{"compound": "Ca2TaIr4Ga3", "space_group": "C222, orthorhombic", "method": "DFT-r2SCAN", "lattice constant a [Å]": 5.892, "unit cell dimension b [Å]": 5.894, "lattice parameter c [Å]": 10.76}
{"compound": "LaRh2B2N", "space_group": "I4/mmm, tetragonal", "system": "O-on-N substitution, sublattice concentration 1/5", "method": "DFT-r2SCAN", "lattice constant a [Å]": 3.901, "lattice parameter c [Å]": 9.925, "mean dopant–neighbour distance over the 2 closest atoms [Å]": 1.540, "atomic volume change ΔΩ/Ω_0 [%]": 0.059}
{"compound": "Y2ZnMnO6", "space_group": "C2/m, monoclinic", "system": "Fe-on-Mn substitution, sublattice concentration 1/4", "method": "DFT-HSE06", "lattice constant a [Å]": 9.335, "unit cell dimension b [Å]": 5.300, "lattice parameter c [Å]": 5.343, "mean dopant–neighbour distance over the 6 closest atoms [Å]": 1.917, "atomic volume change ΔΩ/Ω_0 [%]": 0.523}
{"compound": "In2GaAs3", "space_group": "Cmc2_1, orthorhombic", "method": "DFT-HSE06", "lattice constant a [Å]": 4.205, "unit cell dimension b [Å]": 21.92, "lattice parameter c [Å]": 6.915, "crystal density [g/cm3]": 5.462, "avg. NN distance r_NN [Å]": 2.549, "shortest nearest-neighbor distance [Å]": 2.464}
{"compound": "Ag4Al5", "space_group": "P-1", "method": "DFT-r2SCAN", "lattice constant a [Å]": 4.956, "unit cell dimension b [Å]": 5.032, "lattice parameter c [Å]": 7.321}
{"compound": "TaNbCo", "space_group": "Fmmm, orthorhombic", "method": "DFT-r2SCAN", "lattice constant a [Å]": 4.987, "unit cell dimension b [Å]": 8.476, "lattice parameter c [Å]": 8.717, "crystal density [g/cm3]": 12.00, "avg. NN distance r_NN [Å]": 2.565, "shortest nearest-neighbor distance [Å]": 2.494}
{"compound": "Mg3Y4Sn", "space_group": "R-3m, rhombohedral", "system": "Ag-on-Mg substitution (next to 3 Mg, 3 Sn and 8 Y), sublattice concentration 1/12", "method": "DFT-r2SCAN", "lattice constant a [Å]": 5.321, "lattice parameter c [Å]": 26.16, "mean dopant–neighbour distance over the 14 closest atoms [Å]": 3.473, "atomic volume change ΔΩ/Ω_0 [%]": -0.544}
{"compound": "A15 V3Pd", "space_group": "Pm-3n, cubic", "system": "Re-on-vanadium substitution, sublattice concentration 1/24", "method": "DFT-r2SCAN", "lattice constant a [Å]": 4.785, "mean dopant–neighbour distance over the 14 closest atoms [Å]": 2.783, "atomic volume change ΔΩ/Ω_0 [%]": 0.265}